Simulation summary

According to LDA, TaNbP2 (Pmm2) has a mean density of states in a window of roughly ±0.2 eV centred on E_F of 0.197 states/eV per atom. According to TPSS, HfNbN₂ (P6̄m2) has a mean density of states in a window of roughly ±0.2 eV centred on E_F of 0.345 states/eV per atom and a mean Fermi speed of 4.547 10⁵ m/s. According to PBE, ZrV2N3 (I4/mmm) has a mean density of states in a window of roughly ±0.2 eV centred on E_F of 0.678 states/eV per atom. At the PBEsol level, HfZr (P6̄m2) shows a mean density of states in a window of roughly ±0.2 eV centred on E_F of 0.902 states/eV per atom and a mean Fermi speed of 3.124 10⁵ m/s. At the PBE level, Pd3AuCu4 (Pmm2) (remark: doubtful: the k-mesh, or the interpolation on it, may be too coarse) shows a mean density of states in a window of roughly ±0.2 eV centred on E_F of 0.400 states/eV per atom. According to PBE, Mn₃Co₃Ga₂ (P4̄m2) has a mean density of states in a window of roughly ±0.2 eV centred on E_F of 1.125 states/eV per atom, a DOS spin polarization near E_F of -24.52 % and a max. atomic spin moment m_s of 2.538 μ_B. According to LDA, TiPtSiP (P4/nmm) (on the lattice of ZrPtSiP) has a mean density of states in a window of roughly ±0.2 eV centred on E_F of 0.521 states/eV per atom. According to PBEsol, Ni2AlAs (Pmc21) (+2% biaxial strain in the (100) plane) has a mean density of states in a window of roughly ±0.2 eV centred on E_F of 0.372 states/eV per atom, a strain energy E_s of 4.934 meV/atom and an avg. in-plane stress (+ = tension) of 2.985 GPa.